{"compound": "amorphous SiO2 surface with an OH density of 4.1 nm⁻²", "system": "reaction O-H* + Ru(EtCp)2 → O-Ru(EtCp)* + EtCpH (Ru(EtCp)2 = bis(ethylcyclopentadienyl)ruthenium) at a full inhibitor layer of dichlorodimethylsilane (bound by SiMe2Cl2 + H* → SiC2H6Cl* + HCl; 2.8 per nm²), less one molecule per cell,, in-plane cell area 1.45 nm²", "method": "r2SCAN+rVV10", "remark": "not checked against measurements; one patch of a glass that a learned potential made; the slab has a lower form", "transition-state energy (relative to the separated reactants) [eV]": 1.63, "activation barrier (from the adsorbed state) [eV]": 2.47, "reaction energy (from the separated reactants to the adsorbed products) [eV]": 0.98, "reaction energy (from the separated reactants to the separated products) [eV]": 1.87}
{"compound": "clean ruthenium (0001) surface", "system": "reaction TiCl4 → TiCl4* (between the inhibitors) at a full inhibitor layer of butanethiol (bound by BuSH → C4H9S* + ½ H2; 5.7 per nm²), less one molecule per cell,, in-plane cell area 1.57 nm²", "method": "rev-vdW-DF2//r2SCAN+rVV10", "remark": "not checked against measurements; the inhibitors move aside, over an unknown barrier; the top may be a constrained point on the way into the layer", "transition-state energy (relative to the separated reactants) [eV]": -0.01}
{"compound": "amorphous Al2O3 surface with an OH density of 7.2 nm⁻²", "system": "reaction Hf(MeCp)2Me(OMe) → Hf(MeCp)2(OMe)* + Me* (Hf(MeCp)2Me(OMe) = methoxo(methyl)bis(methylcyclopentadienyl)hafnium), in-plane cell area 2.22 nm²", "method": "ωB97M-V//r2SCAN+rVV10", "remark": "r2SCAN+rVV10 missed its lab check on barriers; one patch of a glass that a learned potential made; the slab has a lower form", "transition-state energy (relative to the separated reactants) [eV]": -0.40}
{"compound": "NH2/NH-terminated amorphous Si3N4 (4.3 NH2/nm², 4.3 NH/nm²)", "system": "reaction N-H* + MoCl5 → N-MoCl4* + HCl at a full inhibitor layer of pinacolborane (bound by HBpin + H* → BC6H12O2* + H2; 1.7 per nm²), in-plane cell area 1.16 nm²", "method": "rev-vdW-DF2//r2SCAN+rVV10", "remark": "not checked against measurements; its edge-sharing tetrahedra may be unusually reactive; one patch of a glass that a learned potential made; the slab has a lower form", "transition-state energy (relative to the separated reactants) [eV]": 0.25, "activation barrier (from the adsorbed state) [eV]": 1.03, "shift of the transition-state energy by the inhibitor (inhibited less uninhibited surface, each at its best site) [eV]": 1.09}